First-principles data

[r²SCAN] Ti4AlC3 in P6_3/mmc: DOS(EF) = 0.23 per eV per atom
[r²SCAN] MoPd6In in P4/mmm: DOS(EF) = 0.43 per eV per atom